According to rev-vdW-DF2//r2SCAN+rVV10, H2 adsorbed on methylated amorphous SiO2 (a model of SiOCH), with 2.8 Si-CH3 and 1.4 OH per nm², carrying the product of O-H* + Ru(cymene)(chd) → O-Ru(cymene)(chd·H)* (1.45 nm² cell) (remark: not checked against measurements; one patch of a glass that a learned potential made; the slab may have a lower form) has a molecular adsorption energy (negative if bound) of -0.08 eV.
According to RPBE//r2SCAN+rVV10, H2 adsorbed on a full inhibitor layer of methanesulfonic acid (bound by MeSO3H → CH3SO3* + ½ H2; 6.1 per nm²) on bare W(110) (1.48 nm² cell) (remark: r2SCAN+rVV10 missed its lab check on layers' densities and losses) has a molecular adsorption energy (negative if bound) of 0.00 eV.
At the RPBE//r2SCAN+rVV10 level, dicarbonyl(methylcyclopentadienyl)(nitrosyl)molybdenum adsorbed on bare TiN(100) (1.16 nm² cell) (remark: not checked against measurements) shows a molecular adsorption energy (negative if bound) of -0.40 eV.
At the rev-vdW-DF2//r2SCAN+rVV10 level, tricarbonyl(1,3-cyclohexadiene)ruthenium adsorbed on a full inhibitor layer of bis(dimethylamino)dimethylsilane (bound by SiMe2(NMe2)2 → SiC6H17N2* + ½ H2; 1.9 per nm²) on bare Ru(0001) (1.57 nm² cell) (remark: not checked against measurements; it binds more strongly between the inhibitors) shows a molecular adsorption energy (negative if bound) of -0.49 eV.